DFT-HSE06 gives interstitial Au in diamond cubic Si (space group Fd-3m) (charge 0, spin 1/2, about Td symmetry, nucleus: Si with 4 Si at 2.35 to 2.36 Å, 4.55 Å from the atom with the most spin, mean of 12 alike) (remark: this charge is never the stable one; probably depends on the cell's size) a net spin on the atom (in its Voronoi cell) of 0.011 electrons and a net p spin on the atom (in its PAW sphere) of 0.002 electrons.
PBEsol on HSE06 geometries gives platinum at an interstitial site in alpha-quartz SiO2 (charge -1, spin 1/2, about C1 symmetry, nucleus: Pt with 1 Si at 2.20 Å and 2 O at 2.34 to 2.35 Å, part of the defect and with the most spin) (remark: this charge is never the stable one) a net spin on the atom (in its Voronoi cell) of 0.514 electrons.
DD-PBE0 on HSE06 geometries gives the complex formed by a carbon-on-silicon antisite and a vacant silicon site in 4H-SiC (4H polytype, charge -2, spin 1, on the hexagonal site of Si and the quasi-cubic site of Si, about C1 symmetry, nucleus: Si with 4 C at 1.82 to 1.91 Å, 3.78 Å from the atom with the most spin) a net spin on the atom (in its Voronoi cell) of 0.007 electrons.
r2SCAN on HSE06 geometries predicts that a fluorine substitutional on oxygen in baddeleyite (ZrO2) (charge 0, spin 1/2, on the O site with 3 Zr at a mean 2.09 Å, about C1 symmetry, nucleus: F with 3 Zr at 2.19 to 2.28 Å and 1 O at 2.49 Å, part of the defect, 2.22 Å from the atom with the most spin) has a net spin on the atom (in its Voronoi cell) of 0.010 electrons.